Computed values

Crystal; System; Functional; Remark; Result
amorphous InGaZnO4; "Zn atom (bonded to 5 O; 3.04 Å from the defect) at interstitial H (charge -1; as H on metal; nearest metals Ga at 1.6 Å, Zn at 1.7 Å, In at 2.9 Å, Zn at 3.0 Å and Zn at 3.5 Å)"; r2SCAN meta-GGA; "such values missed their lab check; a learned potential made the glass; usually not the lowest form at this charge; includes a lasting rearrangement of the glass"; "⁶⁷Zn quadrupole coupling constant (C_Q) 20.0 MHz; quadrupolar asymmetry 0.29"
a-SiO2 (4.1 OH/nm²); "HfCl4 adsorbed on a full inhibitor layer of pivalic acid (bound by tBuCOOH + OH* → C5H9O2* + H2O; 2.8 per nm²), less one molecule per cell,, A = 1.45 nm², P = 10 Pa"; transition-state theory on optB88-vdW//r2SCAN+rVV10; "not checked against measurements; one patch of a glass that a learned potential made; the slab has a lower form; with estimated vibrations"; lg θeq for molecular adsorption at 250 °C, with no reactions considered -1.3